Computed values

When hexagonal wurtzite Zn₀.₆₇Mg₀.₃₃O with 6.25% oxygen deficiency in the form of uncompensated vacancies (stress-free, one quasi-random Zn32Mg16O45 cell, lowest unconstrained path found for polarization reversal in 48 formula units) is calculated with DFT-LDA (remark: not checked against measurements), the switching barrier E_b is 57.8 meV per formula unit.